RPBE predicts that an N dangling bond (backed by two Si) near the interface of Si4O5N2 on Si(001) (3.7 Å into the amorphous Si4O5N2 from interface 2, total charge 0, reaction: N-H + H′2 → N-H′ + HH′) (remark: one path at one site in one model; not checked against measurements) has an energy of the reaction's starting structure, taking the isolated uncharged passivated site plus H2 in vacuum as zero of 0.12 eV, an energy of the transition state with respect to a lone neutral passivated site and a free H2 molecule of 3.40 eV and a final-state energy minus the summed energies of the separate neutral passivated site and gas-phase H2 molecule of 0.38 eV.